rev-vdW-DF2 gives the reaction CH3NC* → CH3N* + C* on Sc/Si-terminated ScSi(010) (axes c < a < b) a C-N distance in the transition state (breaking bond) of 2.31 Å, a magnitude of the transition state's imaginary frequency (rigid slab) of 289 cm-1, a net Bader charge on the adsorbate in the transition state of -2.67 e and a zero-point correction to the forward barrier of -0.07 eV.